{"compound": "CuBaP", "space_group": "I4₁md", "method": "r²SCAN", "average electron effective mass [m₀]": 0.16}
{"compound": "Hg₄BeTe₅", "space_group": "I-4", "method": "HSE06", "average electron effective mass [m₀]": 0.05}
{"compound": "SrGe2Cl6", "space_group": "C2/m", "method": "r2SCAN+rVV10", "average electron effective mass [m₀]": 0.62}
{"compound": "VTlOBr₃Cl", "space_group": "P1", "method": "r²SCAN", "remark": "doubtful", "average electron effective mass [m₀]": 1.23}
{"compound": "ordered Rb₀.₅Na₂.₅P", "space_group": "P3m1", "method": "r²SCAN", "average electron effective mass [m₀]": 0.13}
{"compound": "Zn₂CaSe₃", "space_group": "P3m1", "method": "r²SCAN", "average electron effective mass [m₀]": 0.16}
{"compound": "Ba₂SiSe₅", "space_group": "Cm", "method": "LDA", "average electron effective mass [m₀]": 0.79}
{"compound": "SrCaAgP", "space_group": "F-43m", "method": "r²SCAN", "remark": "doubtful: the gap is so narrow that the bands may be inverted", "average electron effective mass [m₀]": 0.17}
{"compound": "NbLaSr₂O₆", "space_group": "I4/m", "method": "PBEsol", "average electron effective mass [m₀]": 0.86}
{"compound": "ordered Ba₀.₂Ca₀.₈O", "space_group": "C2/m", "method": "r²SCAN", "remark": "doubtful", "average electron effective mass [m₀]": 0.57}
{"compound": "CaZn2SeO6", "space_group": "R3", "method": "PBEsol", "average electron effective mass [m₀]": 0.33}
{"compound": "Al2CO", "space_group": "R-3m", "method": "r²SCAN", "average electron effective mass [m₀]": 0.30}
{"compound": "W₂BiAgO₈", "space_group": "P-1", "method": "rVV10", "average electron effective mass [m₀]": 1.03}
{"compound": "Cd3MgSe3Te", "space_group": "P3m1", "method": "r2SCAN-L", "average electron effective mass [m₀]": 0.12}
{"compound": "Li₂Na₂Cs₄Te₃Se", "space_group": "Fmm2", "method": "r2SCAN+D3(BJ)", "average electron effective mass [m₀]": 0.27}
{"compound": "ZnNa₂SiSe₄", "space_group": "I-4", "method": "PBEsol", "average electron effective mass [m₀]": 0.21}
{"compound": "PdRb₂O₂", "space_group": "Cmc2₁", "method": "HLE17", "average electron effective mass [m₀]": 4.23}
{"compound": "Ca2Mg2AsSe2Cl", "space_group": "Imm2", "method": "WC", "average electron effective mass [m₀]": 0.21}
{"compound": "ordered Cd₀.₂Zn₀.₈Te", "space_group": "P3m1", "method": "r2SCAN+rVV10", "average electron effective mass [m₀]": 0.12}
{"compound": "CdSr₅O₆", "space_group": "C2/m", "method": "r²SCAN", "average electron effective mass [m₀]": 0.38}
{"compound": "SiSTe", "space_group": "P2₁/c", "method": "rVV10", "average electron effective mass [m₀]": 0.59}
{"compound": "YCd2SbO6", "space_group": "R3", "method": "r²SCAN", "average electron effective mass [m₀]": 0.30}
{"compound": "Ca2PtH4", "space_group": "I4/mmm", "method": "PBEsol", "remark": "doubtful: the gap is so narrow that the bands may be inverted", "average electron effective mass [m₀]": 0.15}
{"compound": "HgZnCuBS₄", "space_group": "I-4", "method": "mBJ", "average electron effective mass [m₀]": 0.28}
{"compound": "HfK₂I₆", "space_group": "R-3", "method": "r2SCAN+D3(BJ)", "remark": "doubtful", "average electron effective mass [m₀]": 1.31}
{"compound": "BiCr₂AgBr₈", "space_group": "I422", "method": "EV93", "remark": "not the ground state", "average electron effective mass [m₀]": 3.06}
{"compound": "Tl₂Li₂NaBr₅", "space_group": "Cm", "method": "r²SCAN", "average electron effective mass [m₀]": 0.66}
{"compound": "ordered Cs₀.₇₅Rb₁.₂₅S", "space_group": "Pm", "method": "HISS+SOC", "average electron effective mass [m₀]": 0.34}
{"compound": "AuK₅I₂Br₂", "space_group": "Cm", "method": "BLYP", "remark": "doubtful", "average electron effective mass [m₀]": 0.93}
{"compound": "In6Al2Sb5As3", "space_group": "Cm", "method": "HSE06", "average electron effective mass [m₀]": 0.04}
{"compound": "GaKCs₃I₅", "space_group": "P1", "method": "SG4", "remark": "doubtful", "average electron effective mass [m₀]": 0.75}
{"compound": "Mg₃Ba₃SbAs₂H₃", "space_group": "R3", "method": "PBEsol", "average electron effective mass [m₀]": 0.28}